## ZnWO4 in C2/c
HSE06@PBE results
computed lowest direct bandgap: 5.322 eV